DFT results

[HSE06-D3(BJ)//r2SCAN+rVV10] amorphous SiO2 with 4.1 OH per nm², reaction O-H* + Hf(NMe2)4 → O-Hf(NMe2)3* + HNMe2 (Hf(NMe2)4 = tetrakis(dimethylamido)hafnium) at a full inhibitor layer of CF3COOH (bound by CF3COOH + OH* → C2O2F3* + H2O; 3.4 per nm²), less one molecule per cell,, 1.45 nm² cell (remark: not checked against measurements; from a constrained structure, not a true saddle; one patch of a glass that a learned potential made; the slab has a lower form): transition-state energy (relative to the separated reactants) = -0.04 eV, activation barrier (from the adsorbed state) = 0.64 eV